rhombohedral La₃Ni₇Ag₂ (R3̄m); DFT (r2SCAN); CIELAB lightness: 79; CIELAB a*: 1; color parameter b*: 2; C* (CIELAB color): 2
B2 MnHg; DFT (r2SCAN); calculated band gap with SOC: 0.00 eV [experimental value: band gap 0 eV (metallic, no gap)]
tetragonal KCrF₃ (P4/mmm); hybrid DFT (HSE06); calculated energy gap: 3.71 eV
orthorhombic La₈CoNiIr₂ (Cmmm); DFT (r2SCAN); mean Bader effective charge QB of La: 1.02 e; mean Bader effective charge QB of Co: -1.84 e; mean Bader effective charge QB of Ni: -1.79 e; mean Bader effective charge QB of Ir: -2.25 e
hexagonal Sc₂Ru₃Al (P6₃/mmc); DFT (r2SCAN); site-projected magnetic moment of Sc: -0.14 Bohr magnetons; site-projected magnetic moment of Ru: 0.80 Bohr magnetons
monoclinic LiSnN (C2/m); hybrid DFT (HSE06); calculated band gap with SOC: 0.00 eV
monoclinic Sc₂IBr₂ (C2/m); r²SCAN+rVV10; electron density-of-states effective mass: 2.9 m0; NC (300 K): 1.2e+20 cm⁻³; E_CB2 − E_CB1: 0.22 eV; hole eff. mass: 5.1 m0; valence-band density-of-states effective mass: 6.2 m0; VB effective density of states at room temperature: 3.9e+20 cm⁻³
cubic MnFeNiAl (F4̄3m); DFT (r2SCAN); CIELAB lightness: 78; CIELAB a*: 0.00; color parameter b*: 1; C* (CIELAB color): 1
hexagonal ScMnGe (P6̄2m); DFT (r2SCAN); Ge 4p orbital occupancy per atom: 3.6; barycentre of the filled part of the Ge 4p band referenced to the Fermi energy: -3.10 eV
cubic MgPt₁₂B₄ (Im3̄); DFT (r2SCAN); mean Bader effective charge QB of Mg: 1.67 e; mean Bader effective charge QB of Pt: -0.30 e; mean Bader effective charge QB of B: 0.48 e
monoclinic NiF₃ (P2/m); r²SCAN+U+rVV10; TC: 6.2 K; mean-field transition temperature TMF: 16 K; Weiss temperature θW: 16 K; width of the magnon spectrum: 6.6 meV
monoclinic Sc₂Hf₂O₇ (C2/m); DFT (r2SCAN); effective mass of electrons at an angle of 11° to [101]: 1.4 m0; effective mass of electrons along the crystallographic b axis: 1.4 m0; effective electron mass at 22° to the c direction: 4.3 m0